First-principles data

crystal; space group; case; theory; remark; result
amorphous In-Ga-Zn oxide (In:Ga:Zn = 4:2:3); -; "O atom (bonded to 3 In and 1 Zn; 2.60 Å from the defect) at interstitial H (charge -1; as H on metal; nearest metals In at 1.8 Å, In at 2.0 Å, Ga at 2.1 Å, In at 2.6 Å and In at 3.5 Å)"; LAK on r2SCAN geometries; "such values missed their lab check; a learned potential made the glass; usually not the lowest form at this charge"; quadrupole coupling C_Q of ¹⁷O 2.50 MHz
F adatom on freestanding monolayer β-antimonene; -; -; r2SCAN+rVV10; not checked against measurements; binding energy of the free neutral atom to the sheet (positive if bound) 3.12 eV
Mn5Si3-type Zr5Si3; P63/mcm; r2SCAN structure; PBEsol + Boltzmann transport with a constant mean free path; "the same calculation in r2SCAN missed its lab check; a component's sign depends on the scattering that is assumed"; "ordinary weak-field Hall coefficient at 295 K (negative if electron-like) (field along a) -1.26 ×10⁻¹⁰ m³/C; ordinary weak-field Hall coefficient at 295 K (negative if electron-like) (field along c) 2.20 ×10⁻¹⁰ m³/C; ordinary weak-field Hall coefficient at 295 K (negative if electron-like) (averaged over directions) -0.104 ×10⁻¹⁰ m³/C"
insertion channel of the gas-phase SiH2 + SiH4 reaction leading to Si2H6; -; -; ωB97M-V//ωB97X-D3(BJ); -; "reaction enthalpy at 298 K -217.9 kJ/mol; Gibbs energy of reaction at 100 °C and 1 bar -165.9 kJ/mol; Gibbs energy of reaction at 200 °C and 1 bar -152.1 kJ/mol; Gibbs energy of reaction at 300 °C and 1 bar -138.4 kJ/mol; Gibbs energy of reaction at 400 °C and 1 bar -124.9 kJ/mol"